DFT results

Calculations on a Zn atom (bonded to 4 O; 3.34 Å from the defect) at an O vacancy with one H 2.5 Å away (charge -1; as H on metal; the missing O was bonded to 1 Ga and 2 Zn; the metals nearest to the vacant site are Ga at 1.6 Å, Zn at 1.7 Å, Zn at 2.2 Å, Ga at 2.9 Å and Ga at 3.3 Å) in amorphous Ga-Zn-O with Ga:Zn = 1:1 with LAK on r2SCAN geometries (remark: such values missed their lab check; a learned potential made the glass; metals trap two of the electrons) yield a quadrupole coupling C_Q of ⁶⁷Zn of 21.4 MHz.
With LAK on r2SCAN geometries, we obtain for a Zn atom (bonded to 4 O at 1.97 to 2.09 Å) in amorphous Ga-Zn-O with Ga:Zn = 1:5 (defect-free quenched configuration #4) (remark: such values missed their lab check; a learned potential made the glass; the sign means little, as η is near 1) a quadrupole coupling C_Q of ⁶⁷Zn of -17.7 MHz.
With r²SCAN, we obtain for a Zn atom (bonded to 4 O; 2.37 Å from the defect) (the lower in coupling of 2 such) at interstitial H (charge -1; as H on metal; nearest metals Zn at 1.6 Å, Zn at 2.4 Å, Zn at 2.4 Å, Zn at 2.7 Å and Zn at 3.2 Å) in amorphous In-Zn-O with In:Zn = 1:3 (remark: such values missed their lab check; a learned potential made the glass; usually not the lowest form at this charge; includes a lasting rearrangement of the glass) a quadrupole coupling C_Q of ⁶⁷Zn of -18.4 MHz and a field-gradient asymmetry η of 0.53.
With LAK on r2SCAN geometries, we obtain for a Zn atom (bonded to 4 O; 2.25 Å from the defect) at interstitial H (charge +1; as a hydroxyl; nearest metals Zn at 2.2 Å, Zn at 2.3 Å, Zn at 2.4 Å, Zn at 2.5 Å and Zn at 2.6 Å) in amorphous In-Zn-O with In:Zn = 1:5 (remark: such values missed their lab check; a learned potential made the glass) a quadrupole coupling C_Q of ⁶⁷Zn of 16.2 MHz.